Relaxed structures from a DFT study of these cases:
- cleavage on the (001) plane of TaP (I41md); NbAs-type structure
- the (001) surface of TaP (I41md); NbAs-type structure, cut between atomic planes 1.90 Å apart, with Ta outermost on one side and P on the other

They can include metastable forms, forms that only their symmetry keeps from distorting, and reference structures, such as a clean host or a free molecule. Many lattices were held, and may come from another functional. Learned potentials proposed many of the starting structures, and made any amorphous part.

A slab (6 P and 6 Ta atoms), relaxed in r2SCAN with the first 4 atoms held:
12
Lattice="3.3228 0 0 0 3.3228 0 0 0 27.7" pbc="T T F"
P 1.661 1.661 11.944
Ta 0 0 12.892
P 0 1.661 14.792
Ta 1.661 0 15.739
P 0 0 6.216
Ta 1.661 1.661 7.175
P 1.661 0 9.082
Ta 0 1.661 10.043
P 0 0 17.63
Ta 1.661 1.661 18.584
P 1.661 0 20.501
Ta 0 1.661 21.306

A slab (6 P and 6 Ta atoms), relaxed in r2SCAN with the first 4 atoms held:
12
Lattice="3.3228 0 0 0 3.3228 0 0 0 27.7" pbc="T T F"
P 1.663 1.66 11.944
Ta 0.002 3.321 12.892
P 0.002 1.66 14.792
Ta 1.663 3.321 15.739
P 0.002 3.321 6.214
Ta 1.663 1.66 7.175
P 1.663 3.321 9.082
Ta 0.002 1.66 10.045
P 0.002 3.321 17.609
Ta 1.663 1.66 18.504
Ta 0.002 3.321 20.315
P 1.663 1.66 21.235
